First-principles data

DD-r2SCAN gives a defect pair of W on the Hf site and Sn on the Hf site in monoclinic HfO₂ (space group P2₁/c, No. 14) (lowest-energy configuration for each charge state) (remark: the supercell may bias an open shell's anisotropy; not checked against measurements) a lowest eigenvalue of the elastic dipole tensor in charge state +1, with the Fermi level at the VBM (positive for lattice expansion) of -13.3 eV, a middle principal elastic dipole moment at charge +1, Fermi level at VBM (sign convention: positive expands the crystal) of -5.9 eV and a largest principal value of the elastic dipole tensor in charge state +1 with the Fermi level at the VBM (positive for lattice expansion) of -0.5 eV.
HSE06 predicts that a defect pair of F at an interstitial site and Ti on the Si site in 4H-SiC (lowest-energy configuration for each charge state) (remark: not checked against measurements) has a lowest eigenvalue of the elastic dipole tensor in charge state +1, with the Fermi level at the VBM (positive for lattice expansion) of 18.9 eV, a middle principal elastic dipole moment at charge +1, Fermi level at VBM (sign convention: positive expands the crystal) of 18.9 eV and a largest principal value of the elastic dipole tensor in charge state +1 with the Fermi level at the VBM (positive for lattice expansion) of 27.0 eV.